Q: What does r²SCAN+rVV10 give for C18H16O4S2 (space group P-1, #2)?
A: The distance to the next valence band is 0.23 eV.

Q: What does r2SCAN meta-GGA give for K2BaThO4 (space group P2/m)?
A: The distance to the next valence band is 0.20 eV.

Q: What does r2SCAN meta-GGA give for Ba2CaF12Mg3 (space group R-3m, #166)?
A: The distance to the next valence band is 0.00 eV.

Q: What does r²SCAN+rVV10 give for In4Se4Sn (space group Pa-3, #205)?
A: The distance to the next valence band is 0.00 eV.

Q: What does r2SCAN meta-GGA give for BrLa6N3S4 (space group Pnma, #62)?
A: The distance to the next valence band is 0.00 eV.

Task: estimate the r2SCAN meta-GGA result for AsF7Zn (space group Imma, #74).
Answer: distance to the next valence band 0.44 eV

Q: What does r2SCAN meta-GGA give for wurtzite BeTe?
A: The distance to the next valence band is 0.00 eV.

Q: What does r²SCAN+rVV10 give for Cs2GeLi2S4 (space group P-1, #2)?
A: The distance to the next valence band is 0.03 eV.

Q: What does r²SCAN+rVV10 give for RbPbTaS4 (space group P21/m)?
A: The distance to the next valence band is 0.00 eV.

Q: What does r²SCAN+rVV10 give for MgSe2Zn (space group Pmc21, #26)?
A: The distance to the next valence band is 0.00 eV.

Q: What does r2SCAN meta-GGA give for C2LiNa3O6 (space group C2/m, #12)?
A: The distance to the next valence band is 0.09 eV.

Task: estimate the r2SCAN meta-GGA result for Ca2O7V2 (space group C2/m, #12).
Answer: distance to the next valence band 0.01 eV

Task: estimate the r²SCAN+rVV10 result for AgBF4I (space group C2/m, #12).
Answer: distance to the next valence band 0.16 eV

Task: estimate the r2SCAN meta-GGA result for Ca3P14 (space group P21/c, #14).
Answer: distance to the next valence band 0.18 eV

Task: estimate the r2SCAN meta-GGA result for O4SbY (space group C2/c, #15).
Answer: distance to the next valence band 0.09 eV

Task: estimate the r2SCAN meta-GGA result for Ag2TeO4 (space group C2/c).
Answer: distance to the next valence band 0.00 eV

Task: estimate the r²SCAN+rVV10 result for Na2Te4TmY (space group P2/m, #10).
Answer: distance to the next valence band 0.00 eV

Q: What does r²SCAN+rVV10 give for BaCa2MgSe4 (space group Cmcm)?
A: The distance to the next valence band is 0.02 eV.

Q: What does r²SCAN+rVV10 give for C14H18I2N2P2 (space group P21)?
A: The distance to the next valence band is 0.00 eV.

Task: estimate the r²SCAN+rVV10 result for C30H22N8O2 (space group P-1, #2).
Answer: distance to the next valence band 0.11 eV

Task: estimate the r²SCAN+rVV10 result for AsBa6Bi2N (space group P21/c, #14).
Answer: distance to the next valence band 0.00 eV

Task: estimate the r²SCAN+rVV10 result for CsOPaSe2 (space group P21/m, #11).
Answer: distance to the next valence band 0.06 eV

Task: estimate the r2SCAN meta-GGA result for Ba2KNb3O10 (space group P4/mmm, #123).
Answer: distance to the next valence band 0.00 eV

Task: estimate the r²SCAN+rVV10 result for Rb2NiPt2Se4 (space group Fmmm).
Answer: distance to the next valence band 0.31 eV